{"formula": "RbNa4I5", "sg": "C2/m", "case": "neutral Na interstitial, 30-atom cell", "xc": "HSE06", "calculated largest gap near EF [eV]": 4.384, "calculated ε(lowest unoccupied) − ε(highest occupied) [eV]": 0.000}
{"formula": "Cd4ZnS5", "case": "(010) film, film thickness ~10 Å, {110}-oriented with respect to the parent cubic axes, Se in place of the outermost S", "xc": "r2SCAN", "ionization potential [eV]": 5.84}